First-principles data

the gas-phase reaction ZrCl4(OMe2) → ZrCl4 + Me2O was studied in a collision-limit estimate on PBE0-D3(BJ) (remark: not checked against measurements), where its log10 of an upper bound on the high-pressure rate constant in s⁻¹ (200 °C) equals 10.5, its log10 of an upper bound on the high-pressure rate constant in s⁻¹ (300 °C) equals 11.7 and its log10 of an upper bound on the high-pressure rate constant in s⁻¹ (400 °C) equals 12.5.
the gas-phase reaction InMe2F → InMe2 + F was studied in a collision-limit estimate on ωB97M-V//PBE0-D3(BJ) (remark: not checked against measurements), where its log10 of an upper bound on the high-pressure rate constant in s⁻¹ (200 °C) equals -39.2, its log10 of an upper bound on the high-pressure rate constant in s⁻¹ (300 °C) equals -29.4 and its log10 of an upper bound on the high-pressure rate constant in s⁻¹ (400 °C) equals -22.5.
Within a collision-limit estimate on ωB97M-V//PBE0-D3(BJ), the gas-phase reaction PdCl2(cod) → PdCl(cod) + Cl (cod: 1,5-cyclooctadiene) (remark: not checked against measurements) is found to have a log10 of an upper bound on the high-pressure rate constant in s⁻¹ (200 °C) of -12.7, a log10 of an upper bound on the high-pressure rate constant in s⁻¹ (300 °C) of -7.4 and a log10 of an upper bound on the high-pressure rate constant in s⁻¹ (400 °C) of -3.7.
the gas-phase reaction YCl2I → YCl2 + I was studied in a collision-limit estimate on ωB97M(2)//PBE0-D3(BJ) (remark: not checked against measurements), where its log10 of an upper bound on the high-pressure rate constant in s⁻¹ (200 °C) equals -24.2, its log10 of an upper bound on the high-pressure rate constant in s⁻¹ (300 °C) equals -17.2 and its log10 of an upper bound on the high-pressure rate constant in s⁻¹ (400 °C) equals -12.2.
Within a collision-limit estimate on ωB97M(2)//PBE0-D3(BJ), the gas-phase reaction [MgPh2]2 → 2 MgPh2 (remark: not checked against measurements) is found to have a log10 of an upper bound on the high-pressure rate constant in s⁻¹ (200 °C) of 3.7, a log10 of an upper bound on the high-pressure rate constant in s⁻¹ (300 °C) of 6.6 and a log10 of an upper bound on the high-pressure rate constant in s⁻¹ (400 °C) of 8.5.
Within a collision-limit estimate on ωB97M(2)//PBE0-D3(BJ), the gas-phase reaction Ga(acnac)3 → Ga(acnac)2 + acnac (acnac: 4-methylamino-3-penten-2-onato) (remark: not checked against measurements; the program warned about an electronic state) is found to have a log10 of an upper bound on the high-pressure rate constant in s⁻¹ (200 °C) of -22.6, a log10 of an upper bound on the high-pressure rate constant in s⁻¹ (300 °C) of -14.8 and a log10 of an upper bound on the high-pressure rate constant in s⁻¹ (400 °C) of -9.3.
Within a collision-limit estimate on r²SCAN-D4//PBE0-D3(BJ), the gas-phase reaction Ti(NMe2)3(StBu) → Ti(NMe2)3 + StBu (remark: not checked against measurements) is found to have a log10 of an upper bound on the high-pressure rate constant in s⁻¹ (200 °C) of -17.7, a log10 of an upper bound on the high-pressure rate constant in s⁻¹ (300 °C) of -11.1 and a log10 of an upper bound on the high-pressure rate constant in s⁻¹ (400 °C) of -6.5.
Within a collision-limit estimate on r²SCAN-D4//PBE0-D3(BJ), the gas-phase reaction MoO2(OMe)2 → MoO2(OMe) + OMe (remark: not checked against measurements) is found to have a log10 of an upper bound on the high-pressure rate constant in s⁻¹ (200 °C) of -24.7, a log10 of an upper bound on the high-pressure rate constant in s⁻¹ (300 °C) of -17.0 and a log10 of an upper bound on the high-pressure rate constant in s⁻¹ (400 °C) of -11.6.
Within a collision-limit estimate on PBE0-D3(BJ), the gas-phase reaction ZnH(OH) → ZnH + OH (remark: not checked against measurements) is found to have a log10 of an upper bound on the high-pressure rate constant in s⁻¹ (200 °C) of -28.3, a log10 of an upper bound on the high-pressure rate constant in s⁻¹ (300 °C) of -20.4 and a log10 of an upper bound on the high-pressure rate constant in s⁻¹ (400 °C) of -14.8.
Within a collision-limit estimate on PBE0-D3(BJ), the gas-phase reaction [TaI5]2 → 2 TaI5 (remark: not checked against measurements) is found to have a log10 of an upper bound on the high-pressure rate constant in s⁻¹ (200 °C) of 11.7.
Within a collision-limit estimate on ωB97M(2)//PBE0-D3(BJ), the gas-phase reaction Si(SiMe3)4 → Si(SiMe3)3 + SiMe3 (remark: not checked against measurements) is found to have a log10 of an upper bound on the high-pressure rate constant in s⁻¹ (200 °C) of -14.8, a log10 of an upper bound on the high-pressure rate constant in s⁻¹ (300 °C) of -8.5 and a log10 of an upper bound on the high-pressure rate constant in s⁻¹ (400 °C) of -4.1.
the gas-phase reaction [SrI2]2 → 2 SrI2 was studied in a collision-limit estimate on PBE0-D3(BJ) (remark: not checked against measurements), where its log10 of an upper bound on the high-pressure rate constant in s⁻¹ (200 °C) equals -4.6, its log10 of an upper bound on the high-pressure rate constant in s⁻¹ (300 °C) equals -0.5 and its log10 of an upper bound on the high-pressure rate constant in s⁻¹ (400 °C) equals 2.3.
the gas-phase reaction InCl2(OSiH3) → InCl(OSiH3) + Cl was studied in a collision-limit estimate on r²SCAN-D4//PBE0-D3(BJ) (remark: not checked against measurements), where its log10 of an upper bound on the high-pressure rate constant in s⁻¹ (200 °C) equals -22.0, its log10 of an upper bound on the high-pressure rate constant in s⁻¹ (300 °C) equals -15.2 and its log10 of an upper bound on the high-pressure rate constant in s⁻¹ (400 °C) equals -10.4.
Within a collision-limit estimate on ωB97M(2)//PBE0-D3(BJ), the gas-phase reaction [Mg(NCO)2]2 → 2 Mg(NCO)2 (remark: not checked against measurements) is found to have a log10 of an upper bound on the high-pressure rate constant in s⁻¹ (200 °C) of -5.3, a log10 of an upper bound on the high-pressure rate constant in s⁻¹ (300 °C) of -1.4 and a log10 of an upper bound on the high-pressure rate constant in s⁻¹ (400 °C) of 1.4.
the gas-phase reaction HfCl4(PH3) → HfCl4 + PH3 was studied in a collision-limit estimate on ωB97M(2)//PBE0-D3(BJ) (remark: not checked against measurements; at the collision or kT/h limit), where its log10 of an upper bound on the high-pressure rate constant in s⁻¹ (300 °C) equals 13.1.
Within a collision-limit estimate on ωB97M-V//PBE0-D3(BJ), the gas-phase reaction [Sr(OiPr)2]2 → 2 Sr(OiPr)2 (remark: not checked against measurements) is found to have a log10 of an upper bound on the high-pressure rate constant in s⁻¹ (200 °C) of -6.7, a log10 of an upper bound on the high-pressure rate constant in s⁻¹ (300 °C) of -1.7 and a log10 of an upper bound on the high-pressure rate constant in s⁻¹ (400 °C) of 1.8.